First-principles data

Task: estimate the DFT (r2SCAN) result for Li2Pb2S3 (C2/m, monoclinic).
Answer: hole eff. mass (directional harmonic avg.) 0.661 mₑ

Task: estimate the MACE-MPA-0 (machine-learned potential) result for CaLa2YRu (P4/mmm).
Answer: atomic volume 35.0 A^3/atom

Task: estimate the DFT (r2SCAN) result for CaCdH2O2F2 (Pm, monoclinic).
Answer: atomic volume 11.8 A^3/atom

Task: estimate the DFT (r2SCAN) result for La5Ag (P4/mmm, tetragonal) (+3% (110) biaxial strain).
Answer: density of states N(E) averaged over approximately EF ± 0.2 eV 1.501 states/eV per atom, energy difference ΔE with respect to the unstrained lattice 6.212 meV per atom and avg. in-plane stress (+ = tension) 0.914 GPa

Task: estimate the N12 result for Sc2AlN (P63/mmc).
Answer: ΔHf -1.06 eV/atom

Q: What does hybrid DFT (HSE06) give for SrYAgS2Se (Cmcm, orthorhombic)?
A: The lowest ω_opt(Γ) (< 0 if imaginary) is 33.82 cm⁻¹.

Task: estimate the r2SCAN+D3(BJ) result for ordered Ga0.5Al0.5N (P4/nmm, tetragonal) (pressurized to 4 GPa).
Answer: computed smallest valence-to-conduction band gap at the same k-point 2.927 eV

Task: estimate the rVV10 result for ZrPb2S3Se3 (P3m1, trigonal).
Answer: atomic volume 26.0 A^3/atom

Task: estimate the DFT (r2SCAN) result for AuNO3 (R-3c).
Answer: computed VBM–CBM gap 0.52 eV

Q: What does DFT (PBEsol) give for MgNiCuZn (F-43m, cubic) (pressurized to 10 GPa)?
A: The lowest ω_opt(Γ) (< 0 if imaginary) is 167.9 cm⁻¹.

Task: estimate the hybrid DFT (HSE06) result for Ca2Mn3AgGe4 (C222, orthorhombic).
Answer: computed VBM–CBM gap 0.00 eV

Task: estimate the MACE-MPA-0 (machine-learned potential) result for PtNi5 (P2/m, monoclinic).
Answer: atomic volume 11.8 A^3/atom